| Formula | Symmetry | Theory | Remark | Bulk modulus divided by modulus of rigidity | Longitudinal speed of sound [km s⁻¹] | Shear wave velocity [km s⁻¹] | vm [km s⁻¹] | ΘD [K] | Glass limit of κ_lat [W m-1 K-1] |
|---|---|---|---|---|---|---|---|---|---|
| MoTa4S8 | #194 | r²SCAN | metallic, and in good metals electrons carry most of the heat | 1.38 | 5.09 | 3.09 | 3.41 | 386 | 0.91 |
| PtZn2O4 | #95 | r²SCAN | - | 3.02 | 5.57 | 2.67 | 3.00 | 400 | 1.2 |
| Ca2CoHfO6 | P21/c | r2SCAN+U | - | 1.94 | 7.12 | 3.93 | 4.38 | 581 | 1.7 |
| Sc4PtCu2Zn | R-3m | r²SCAN | metallic, and in good metals electrons carry most of the heat | 2.17 | 4.97 | 2.66 | 2.97 | 340 | 0.85 |
| AlRhSc | #62 | r²SCAN | metallic, and in good metals electrons carry most of the heat | 3.35 | 5.63 | 2.60 | 2.93 | 340 | 0.91 |
| C14H11O4Rb | C2/c | r2SCAN+rVV10 | - | 2.47 | 3.46 | 1.77 | 1.98 | 273 | 0.83 |
| C30H18O6 | P-1 | r2SCAN+rVV10 | - | 2.39 | 3.50 | 1.81 | 2.03 | 284 | 0.87 |
| GaLa | #221 | r²SCAN | metallic, and in good metals electrons carry most of the heat | 1.84 | 3.89 | 2.18 | 2.43 | 241 | 0.51 |
| YAgAl3 | I4mm | r²SCAN | metallic, and in good metals electrons carry most of the heat | 1.91 | 5.66 | 3.14 | 3.50 | 387 | 0.92 |
| PdPt7Bi2As2 | I4/mmm | r²SCAN | metallic, and in good metals electrons carry most of the heat | 3.26 | 3.72 | 1.74 | 1.96 | 216 | 0.55 |
| Al4BaTe7 | #7 | r2SCAN+rVV10 | - | 2.12 | 3.09 | 1.66 | 1.86 | 171 | 0.34 |
| AgCuSe2O8 | #2 | r²SCAN | - | 1.84 | 4.17 | 2.34 | 2.60 | 327 | 0.88 |
| TiPdAu4 | C2/m | r²SCAN | metallic, and in good metals electrons carry most of the heat | 3.61 | 3.85 | 1.73 | 1.95 | 228 | 0.63 |
| Sn4Pd3Rh | #6 | r²SCAN | metallic, and in good metals electrons carry most of the heat | 2.82 | 4.25 | 2.09 | 2.34 | 261 | 0.65 |
| CH6MnN10 | #14 | r2SCAN+rVV10 | - | 2.72 | 3.99 | 1.98 | 2.22 | 301 | 0.92 |
| Re3Y2Si5 | #128 | r²SCAN | metallic, and in good metals electrons carry most of the heat | 1.81 | 5.86 | 3.30 | 3.67 | 429 | 1.1 |
| Sc3TaRu4 | I4/mmm | r²SCAN | metallic, and in good metals electrons carry most of the heat | 2.09 | 5.67 | 3.07 | 3.42 | 404 | 1.0 |
| C12H10N2O | #7 | r2SCAN+rVV10 | - | 2.01 | 3.81 | 2.09 | 2.33 | 331 | 1.0 |
| SrNiAs2 | Cmcm | r²SCAN | metallic, and in good metals electrons carry most of the heat | 2.26 | 4.52 | 2.39 | 2.67 | 293 | 0.70 |
| Sr2NiHfO6 | Fm-3m | r2SCAN+U | - | 1.59 | 6.86 | 4.01 | 4.45 | 579 | 1.6 |
| MgCu2GeTe4 | #121 | r2SCAN+rVV10 | - | 2.46 | 3.86 | 1.98 | 2.22 | 218 | 0.47 |
| Cu2Mg2CaGe2 | #166 | r²SCAN | metallic, and in good metals electrons carry most of the heat | 1.39 | 5.27 | 3.19 | 3.53 | 397 | 0.93 |
| Ga3Ca3Ge3O14 | #150 | r²SCAN | metallic, and in good metals electrons carry most of the heat | 3.01 | 6.01 | 2.88 | 3.24 | 417 | 1.2 |
| Ti8C2N3 | #12 | r²SCAN | metallic, and in good metals electrons carry most of the heat | 1.73 | 8.37 | 4.78 | 5.31 | 694 | 1.9 |